Computed values

We ran rev-vdW-DF2//r²SCAN+rVV10 on the reaction O-H* + PH3 → O-PH2* + H2 on amorphous Al2O3 with 7.2 OH per 100 Å² of surface (in-plane cell area 1.11 nm²) (remark: not checked against measurements; one patch of a glass that a learned potential made; other bonds change too; the slab has a lower form) and found that its reaction energy from the separated reactants to the adsorbed products is -0.14 eV, its ΔE_rxn (separated reactants → separated products) is -0.07 eV and its energy of desorption of the volatile product is 0.07 eV.
We ran PBEsol on Pd at the Σ13 symmetric tilt grain boundary of bcc Mo with boundary plane (510) and tilt axis [001] (solute concentration at the boundary of 1 atom/0.76 nm²) (remark: the same calculation in r2SCAN missed its lab check) and found that its E_seg at the most favorable segregation site, relative to a substitutional site in bulk Mo (negative if bound) is -0.91 eV.
We ran transition-state theory on rev-vdW-DF2//r²SCAN+rVV10 on the reaction [C4H7O]* + RuCp2 → C5H5* + [C4H7O]Ru(C5H5)* (RuCp2 = bis(cyclopentadienyl)ruthenium) at a full inhibitor layer of butanal (bound by butanal → C4H7O* + ½ H2; 5.6 per nm²), less one molecule per cell, on clean TiN(100) (1.78 nm² supercell, gas pressure 10 Pa) (remark: not checked against measurements; from a constrained structure, not a true saddle; the constraint may raise the top; the product can fall back, so it assumes a further step that takes 1 s; with estimated vibrations) and found that its log10(net TOF / s⁻¹) at 150 °C, without competing reactions is -37.2, its log10(net TOF / s⁻¹) at 250 °C, without competing reactions is -30.1 and its log10(net TOF / s⁻¹) at 350 °C, without competing reactions is -26.4.
When the reaction Cl* + H* → HCl(g) (recombinative desorption) at neighbouring atoms of two dimers in one row (Si-Cl and Si-H) on otherwise clean Si(001)-2×1, with one Ga atom just under the site (2.36 nm² cell) is calculated with RPBE//r²SCAN+rVV10 (remark: not checked against measurements), the net reaction energy to the desorbed, separated products is 2.05 eV.
When the gas-phase reaction Mo(CO)5(NMe3) → Mo(CO)5 + NMe3 is calculated with r²SCAN-D4//PBE0-D3(BJ) (remark: this method missed its lab check), the bond dissociation enthalpy (BDE) at 298 K is 127.5 kJ mol⁻¹.
When gaseous AlCl2(NSi2H6) (name: dichloro(disilylamido)aluminium) is calculated with ωB97X-D3(BJ), the charge on the Al atom from Hirshfeld population analysis (HPA) is 0.59 e, the q_Hirshfeld per Cl atom is -0.17 e and the Hirshfeld charge on the disilylamido ligand is -0.23 e.
When an isolated neutral He–Ru atom pair (lowest state identified, atoms colliding head-on, vs. initial relative kinetic energy) is calculated with scalar-relativistic MP2 (remark: not checked against measurements; less sure, as one determinant describes the pair poorly), the distance of closest approach at 3000 eV is 0.1505 angstrom.
When the gas-phase reaction FeCp2 → FeCp + Cp is calculated with PBE0-D3(BJ), the initial-state Fe-C bond length for the ligand that is lost is 2.038 angstrom, the Σ(Wiberg-Mayer bond orders) to the leaving ligand is 1.65, the q_Bader(leaving ligand) in the reactant is -0.39 e and the vertical bond dissociation energy, electronic energy only is 495 kJ mol⁻¹.
When the reaction OH(surface) + 1/2 Br2(g) → Br(surface) + 1/2 O2(g) + 1/2 H2(g) on rearranged hexagonal La2O3(0001) surface, hydroxylated with OH groups, with 5.0 Br/nm² substituted one-for-one for OH (1.20 nm² slab cell) is calculated with RPBE//r²SCAN+rVV10 (remark: not checked against measurements; a rebuilt layer, which a real surface needn't reach), the mean energy change of the reaction on going from zero to this coverage is 1.21 eV.
We ran rev-vdW-DF2//r²SCAN+rVV10 on the etch step COF2(g) → COF (on 1 O) + F (on 1 Ti) (COF2 breaking its C-F bond) on pristine rutile TiO2(110) (1.15 nm² slab cell) (remark: not checked against measurements; sensitive to the slab's thickness) and found that its activation energy E_a, referenced to the adsorbed state is 0.71 eV, its relative energy of the transition state, with the separated reactants as zero is 0.13 eV, its E_a,rev is 1.74 eV and its highest overall barrier between any state and a later state on the energy profile is 0.71 eV.
We ran scalar-relativistic r²SCAN on an isolated neutral Ca–Te atom pair (zero of energy at infinitely separated atoms, lowest electronic state obtained) (remark: not checked against measurements) and found that its energy relative to the separated atoms at R = 0.25 Å is 10672.5 eV, its energy relative to the separated atoms at R = 0.3 Å is 6971.8 eV, its energy relative to the separated atoms at R = 0.35 Å is 4702.6 eV, its energy relative to the separated atoms at R = 0.4 Å is 3304.4 eV, its energy relative to the separated atoms at R = 0.45 Å is 2404.8 eV and its energy relative to the separated atoms at R = 0.5 Å is 1803.1 eV.
We ran r2SCAN on the vacancy–S complex (v(O)–S(O)) in α-quartz silica (P3221) (charge state 0) (remark: such values missed their lab check; the frozen core may make Si's shifts 10 to 20% too large) and found that its initial-state shift in Si 2p core-electron binding energy (ΔCEBE) from its perfect-crystal value, for a single atom 1.3 Å from the defect center is -0.25 eV, its initial-state shift in Si 2p core-electron binding energy (ΔCEBE) from its perfect-crystal value, for a single atom 2.5 Å from the defect center is -0.20 eV, its initial-state shift in Si 2p core-electron binding energy (ΔCEBE) from its perfect-crystal value, for a single atom 3.2 Å from the defect center is 0.15 eV and its initial-state shift in Si 2p core-electron binding energy (ΔCEBE) from its perfect-crystal value, for a single atom 4.4 Å from the defect center is 0.11 eV.
We ran PBEsol on RuAl (CsCl structure) Σ3 (111)[1-10] STGB containing Cl substituted for Ru (solute coverage 1.62 atoms/nm²) (remark: not checked against measurements) and found that its E_seg (best site, relative to the matching site in bulk RuAl, negative if bound) is -1.05 eV.
When CHCO adsorbed on Ir(111) is calculated with rev-vdW-DF2 (remark: this method missed its lab check), the energy of formation from CH4(g), H2O(g) and H2(g) is 2.29 eV.
When lanthanum nickel silicide (LaNi2Si) (R-3m) (at the r2SCAN equilibrium geometry) is calculated with PBEsol + Boltzmann transport with a constant mean free path (remark: not checked against measurements), the relative resistivity change in a transverse magnetic field (orbital effect, averaged over three axes, B times mean free path of 100 T nm) is 1.3 %, the relative resistivity change in a transverse magnetic field (orbital effect, averaged over three axes, B times mean free path of 1000 T nm) is 27 %, the longitudinal orbital MR (three-axis average, field × mean free path = 100 T nm) is 0.61 % and the longitudinal orbital MR (three-axis average, field × mean free path = 1000 T nm) is 13 %.
When an O atom (bonded to 3 In and 1 Zn; 3.24 Å from the defect) at interstitial H (charge -1; as a hydroxyl; nearest metals In at 2.5 Å, Zn at 2.6 Å, Ga at 2.6 Å, In at 2.6 Å and In at 3.0 Å) in amorphous In-Ga-Zn oxide (In:Ga:Zn = 2:1:1) is calculated with HSE06 on r²SCAN geometries (remark: such values missed their lab check; a learned potential made the glass; it may ionize in a larger cell; metals trap two of the electrons, and in HSE06 such forms are almost never as stable as charge +1; includes a lasting rearrangement of the glass), the ¹⁷O quadrupolar coupling constant C_Q is -3.18 MHz.
When an isolated neutral Mg–Kr atom pair (zero of energy at infinitely separated atoms, lowest electronic state obtained) is calculated with scalar-relativistic PBE0 (remark: not checked against measurements), the energy relative to the separated atoms at R = 1.8 Å is 5.802 eV, the energy relative to the separated atoms at R = 2 Å is 3.159 eV, the energy relative to the separated atoms at R = 2.2 Å is 1.824 eV, the energy relative to the separated atoms at R = 2.4 Å is 1.102 eV, the energy relative to the separated atoms at R = 2.6 Å is 0.681 eV and the energy relative to the separated atoms at R = 2.8 Å is 0.421 eV.
We ran harmonic transition-state theory on optB88-vdW//rev-vdW-DF2 on the surface reaction Ru(C2H5)(ads) + O(ads) → Ru(CH3CH)(ads) + OH(ads) on Ru(0001) (remark: the same calculation in rev-vdW-DF2 missed its lab check on barriers) and found that its log10 k_fwd (s⁻¹ per site, unit coverages) at 200 °C is -1.2, its log10 k_fwd (s⁻¹ per site, unit coverages) at 300 °C is 1.2, its log10 k_fwd (s⁻¹ per site, unit coverages) at 400 °C is 2.9 and its lg(k_rev/s⁻¹) at 300 °C, site-normalised, unit coverages is 6.2.
When TaN (P-6m2) (WC-type structure, in compression along [2-1-10], other stresses relaxed) is calculated with r2SCAN (remark: past the first instability in r2SCAN), the volumetric strain (expansion positive) under 22% compressive strain is -14.3 %, the volumetric strain (expansion positive) under 22.8% compressive strain is -14.5 %, the volumetric strain (expansion positive) under 23.4% compressive strain is -14.4 %, the volumetric strain (expansion positive) under 24% compressive strain is -13.7 % and the volumetric strain (expansion positive) under 26% compressive strain is -12.3 %.
When a Li-for-Ga substitution (Li(Ga)) in alpha-gallium nitride (charge 0, spin 1, about Cs symmetry, nucleus: Ga with 4 N at 1.92 to 1.94 Å, 1.94 Å from the atom with the most spin, mean of 3 alike) is calculated with r²SCAN on HSE06 geometries, the C_Q(⁶⁹Ga) is 11.4 MHz and the net unpaired spin inside the atomic Voronoi polyhedron is -0.006 electrons.
We ran TASK on r²SCAN geometries on InP (F-43m) at a substitutional O doping level of 3.1×10²⁰ cm⁻³ (P-site dopant fraction x = 1.56%) (neutral dopant repeated periodically, cell clamped at the dopant-free r2SCAN+rVV10 lattice, SO coupling ignored) (remark: not checked against measurements; its carriers are neither clearly free nor bound) and found that its VBM energy of the doped crystal relative to the pristine VBM, after alignment at the host cores is -0.028 eV, its remaining spectral weight at the top of the valence band is 96 %, its O contribution to the valence band maximum is 0.4 % and its exchange splitting of the valence band maximum (minority minus majority spin) is 0.005 eV.
We ran vdW-DF2 on acetone adsorbed on bare Rh(111) (undissociated, 1.01 molecules/nm²) (remark: the same calculation in r2SCAN+rVV10 missed its lab check) and found that its adsorbate binding energy E_b (more negative = stronger binding) is -0.28 eV.
We ran r2SCAN on an O atom (neighbours Ga at 1.94 Å (which has 5 O), Ga at 1.97 Å (4 O), Ga at 2.13 Å (5 O), Zn at 2.28 Å (4 O); 1.9 Å from the defect) at an O vacancy (charge +1; the missing O was bonded to 1 Ga and 3 Zn; nearest metals Zn at 1.9 Å, Zn at 2.0 Å, Zn at 2.1 Å, Ga at 2.1 Å and Ga at 3.2 Å) in amorphous Ga-Zn oxide (Ga:Zn = 1:1) (remark: not checked against measurements; a learned potential made the glass; this form is never the stable one in HSE06) and found that its ¹⁷O Fermi contact term is -84.0 MHz, its principal value of A(¹⁷O) with the smallest magnitude is -74.0 MHz, its ¹⁷O hyperfine principal value (intermediate in magnitude) is -75.0 MHz and its oxygen-17 principal hyperfine parameter A of largest magnitude is -104 MHz.
When the Sb–Al complex (Sb(Sn)–Al(Sn)) in tetragonal rutile tin dioxide (charge 0, atom: Sb with 6 O at 1.99 to 2.03 Å, part of the defect) is calculated with r²SCAN ΔSCF (remark: such values missed their lab check, which had only other elements), the Sb 3d core-level shift with respect to Sb_Sn in the +1 charge state is -0.43 eV, the Sb 3d initial-state CLS vs. Sb_Sn (q = +1) is -0.43 eV and the final-state contribution to the Sb 3d core-level shift relative to Sb on the Sn site in charge state +1 is 0.00 eV.
When the loss of H⁺ from [Cd(C3H4N2)(H2O)5]²⁺ to form [Cd(C3H3N2)(H2O)5]⁺ in aqueous solution (ligand, in any protonation state: pyrazole) is calculated with ωB97M-V/SMD//B3LYP-D4 with no outer waters and a literature proton hydration energy (remark: this method missed its lab check; the method's mean absolute error on like measurements is 4.1 log units), the pKa value at 25 °C is 8.1 and the standard Gibbs free energy change for the reaction at 25 °C is 46.4 kJ mol⁻¹.
When H2O adsorbed on Si(110), with one H on each top Si atom (coverage 0.80 per nm², intact) is calculated with RPA+rSE@PBEsol//r²SCAN+rVV10 (remark: not checked against measurements), the adsorbate binding energy E_b (more negative = stronger binding) is -0.13 eV.
When an O atom (bonded to 1 In and 3 Zn; 2.67 Å from the defect) at an O vacancy holding one H (charge -1; as H on metal; the missing O was bonded to 3 In; nearest metals In at 1.4 Å, In at 2.1 Å, In at 2.3 Å, Zn at 2.9 Å and Zn at 3.3 Å) in a-In–Ga–Zn–O with cation ratio In:Ga:Zn = 4:2:3 is calculated with HSE06 on r²SCAN geometries (remark: such values missed their lab check; a learned potential made the glass; it may ionize in a larger cell; metals trap two of the electrons, and in HSE06 such forms are almost never as stable as charge +1), the ¹⁷O quadrupolar coupling constant C_Q is -1.11 MHz.
We ran LAK ΔSCF on r²SCAN geometries on an In atom (neighbours O at 2.12, 2.15, 2.26 and 2.28 Å; H at 1.72 Å; nearest metal Zn at 3.24 Å; 1.72 Å from the defect) at interstitial H (charge -1; as H on metal; nearest metals In at 1.7 Å, Ga at 2.9 Å, In at 2.9 Å, Ga at 3.4 Å and Ga at 3.5 Å) in a-InGaZnO4 (low density, 5.53 g/cc) (remark: not checked against measurements; a learned potential made the glass; usually not the lowest form at this charge; includes a lasting rearrangement of the glass; without the cell's charged background, about 0.2 eV higher per unit of positive charge) and found that its ΔBE(In 3d) relative to the In mean in the defect-free film is -0.23 eV.
We ran PBEsol on Zn and Si co-doped wurtzite AlN (12.5% and 12.5% of cation sites, respectively) (0 GPa, one Al36Zn6Si6N48 quasirandom supercell, spatially uniform +P to −P switching through P6_3/mmc) (remark: not checked against measurements) and found that its polarization switching barrier is 249.7 meV per formula unit, its energy of the switched state relative to the initial state, with the dopant sites unchanged is -1.2 meV per formula unit and its half the switched polarization along c is 136.4 μC cm⁻².
We ran DD-PBE0 on HSE06 geometries on the H–vacancy complex (H(i)–v(O)) in alpha-quartz germanium dioxide (P3121) (charge 0, spin 1/2, about C1 symmetry, nucleus: Ge with 3 O at 1.78 to 2.17 Å, 2.78 Å from the atom with the most spin) (remark: this charge is never the stable one) and found that its C_Q(⁷³Ge) is -106 MHz and its net unpaired spin inside the atomic Voronoi polyhedron is 0.205 electrons.
We ran r2SCAN on a single F-for-O substitution in an amorphous oxide with cation composition In:Ga:Zn = 3:1:1 (relative to half a molecule each of F2 and O2, electron chemical potential at the CBM, O site with original nearest neighbours Ga at 1.85, 1.95 Å and In at 2.16 Å) (remark: a learned potential made the glass; not checked against measurements; one site in one model) and found that its ΔE_f (charge +1) is -2.22 eV.
We ran r²SCAN+rVV10//rev-vdW-DF2 on the reaction 4 AlH3(N(CH3)3)(g) + NiCp(NO)(g) → NiAl3(s) + AlCp(g) + 4 N(CH3)3(g) + 7/2 H2(g) + NH3(g) + H2O(g) (remark: this method missed its lab check, putting depositions too far uphill) and found that its electronic energy change of the reaction, ΔE is -4.14 eV, its Gibbs free energy of reaction at 200 °C and 1 bar partial pressure of each gas is -7.22 eV, its Gibbs free energy of reaction at 300 °C and 1 bar partial pressure of each gas is -7.90 eV and its Gibbs free energy of reaction at 400 °C and 1 bar partial pressure of each gas is -8.58 eV.